Simulation summary

PBEsol gives substitutional Ir in Nb (niobium metal) (remark: this method makes the host too soft in shear; a doubtful electronic state; this method missed its lab check) a formation energy change ΔE<sub>form</sub> for a -1.5% hydrostatic change in cell volume of -88 meV, a formation energy change ΔE<sub>form</sub> for a +1.5% hydrostatic change in cell volume of 88 meV, a formation energy relative to the unstrained crystal at -2% biaxial strain in the (110) plane of -41 meV, a formation energy relative to the unstrained crystal at +2% biaxial strain in the (110) plane of 84 meV, a formation energy relative to the unstrained crystal at -1% strain under [100] uniaxial stress of -19 meV and a formation energy relative to the unstrained crystal at +1% strain under [100] uniaxial stress of 17 meV.
rev-vdW-DF2//r2SCAN+rVV10 predicts that the ligand transfer F* + WCl6 → Cl* + WFCl5, which hands Cl to a top Zn atom (originally bonded to 4 F and 1 O) on fluorinated hexagonal wurtzite (P6_3mc) ZnO(10-10) with 11.9 F/nm² (1.34 nm^2 surface supercell) (remark: r2SCAN+rVV10 missed its lab check on barriers; the surface is metastable, as it has a lower form) has an activation barrier relative to the adsorbed state of 0.60 eV, an apparent activation barrier relative to the separated reactants of 0.18 eV, an E<sub>TS</sub> − E<sub>products</sub>(ads) of 0.82 eV and an overall energy barrier, desorption included (largest energy rise from any state to any later state) of 0.60 eV.